Simulation summary

Compound, Space group, System, Functional, Remark, Result
HfSTe, R-3m, -, rev-vdW-DF2, -, volume 26.2 A^3/atom
CaK2Se2, P-3m1, +1.6% biaxial strain in the (10-10) plane, DFT-PBEsol, -, volume 31.1 A^3/atom
InAl4AsPSb3, P1, P1 order with 80% unlike pairs, MS1, -, E_f -0.33 eV atom⁻¹
Ca2CoNi3, C2/m, at the lattice parameters of Ca2CoPt3, DFT-PBEsol, -, mean density of states in a window of roughly ±0.4 eV centred on E_F 1.194 states/eV per atom; Hill shear modulus 28.99 GPa; polycrystalline Young's modulus (Hill) 71.57 GPa; largest single-site spin moment (m_max) 1.564 Bohr magnetons; ν (Hill average) 0.234; polycrystalline longitudinal elastic wave velocity v_l 4.078 km/s
LiOTl, P63mc, -, HSE06+D3, -, volume 16.2 A^3/atom
CaO3Zn2, Immm, -, DFT (LDA), -, volume 11.0 A^3/atom
AgAl2LiSe8Sn2, Imm2, -, DFT-PBEsol, -, E_f -0.61 eV atom⁻¹
FeHf2Ir3, Cmmm, -, PET-OMat-S (machine-learned potential), without LO-TO splitting, highest optical phonon frequency at Γ 195 cm^-1
CoF6Ga, R-3, -1.5% [0001] uniaxial strain, DFT-HSE06, -, net magnetic moment μ 0.50 Bohr magnetons per atom
Co2N (dicobalt nitride), Pnnm, -, RPA@r2SCAN, -, E_f 0.23 eV atom⁻¹
VTe2, P63mc, +1.5% biaxial strain in the (0001) plane, DFT-HSE06, doubtful, net magnetic moment μ 0.47 Bohr magnetons per atom
B2OTi3, C2/m, -, HSE12s, -, mean density of states in a window of roughly ±0.4 eV centred on E_F 0.186 states/eV per atom
Al2Lu6O, Fm-3m, at the lattice parameters of Lu6In2O, DFT-r2SCAN, -, average distance from each atom to its closest neighbor 2.565 Å; mean distance d_avg of the 12 nearest atoms from the Al site 3.327 Å
4H-germanium carbide, -, -, DFT-r2SCAN, -, calculated minimum direct band gap 3.511 eV
Be2SSe, I-42d, "under biaxial strain of -3% in the (100) plane, other dimensions fixed", DFT-HSE06, doubtful, average electron effective mass 0.33 m₀
Ir2PdSi2, P4/mbm, -, DFT-PBEsol, -, calculated bandgap energy 0.00 eV
BPt2, Pnnm, P = 4 GPa, optPBE-vdW, -, mean density of states in a window of roughly ±0.2 eV centred on E_F 0.242 states/eV per atom
Ge4SSeTe2, Cmmm, -, PET-OMAD-S (machine-learned potential), -, B_0 60 GPa
Cu5Ni2Pt, I4/mmm, -, DFT-HSE06, -, mean density of states in a window of roughly ±0.2 eV centred on E_F 0.313 states/eV per atom; Hill shear modulus 59.15 GPa; polycrystalline Young's modulus (Hill) 158.6 GPa; elastic modulus C11 215.7 GPa; elastic modulus C12 133.0 GPa; elastic modulus C13 148.9 GPa
AlCu2InS2Se2, P1, P = 4.5 GPa, rSCAN, -, calculated bandgap energy 1.16 eV
C5H10N2O6, P21, P = 2 GPa, M06-2X, -, calculated bandgap energy 9.60 eV
N2Sc4Te3, Pnma, -3% [100] uniaxial strain, DFT-HSE06, -, calculated bandgap energy 1.75 eV
SnNS3, R-3, -2.4% uniaxial strain along [11-20], DFT-HSE06, -, calculated bandgap energy 0.00 eV
CFN, Pmmn, P = 1.5 GPa, r2SCAN+D3(BJ), -, hole conductivity effective mass (directional harmonic mean) 1.742 m₀